First-principles data

Crystal; Space group; Case; Functional; Result
Eu2HfZrO6; Fm-3m; -; PBE+U; largest spin moment on one atom 6.740 μB
CoAgCuAl; I-4m2; (001)-plane biaxial strain: +1%; EAM (force field); volume 15 Å³ per atom
Ag5In3Sb4; Pmm2; (001)-plane biaxial strain: +1.6%; DFT-PBEsol; "lattice constant a 4.182 Å; lattice constant b 4.208 Å; lattice constant c 15.61 Å; density 8.285 g/cm³; mean distance to the nearest neighbour 2.954 Å; shortest distance from Ag to its first shell of neighbours 2.868 Å"
In5Ga3Se5S3; Pm; (001)-plane biaxial strain: +2%; PBE+D3; volume 28 Å³ per atom
EuYbMg4Bi4; C2/m; -; DFT-PBEsol; energy of formation -0.6 eV per atom
Sn2SSe; Pmn2_1; -; HSE06@PBE; computed band gap 1.0 eV
BiMn6CoO12; P1; -; PBE+U; energy of formation -1.8 eV per atom
MnSbS3; R-3; (0001)-plane biaxial strain: -1.6%; DFT-HSE06; net moment 0.0 μB per atom